Task: estimate the kinetic Monte Carlo on r2SCAN (hop ceiling: 10, runs: 64) result for atomic oxygen on the W(110) surface following a 100 L O₂ exposure at 300 K.
Answer: oxygen surface coverage 0.77 ML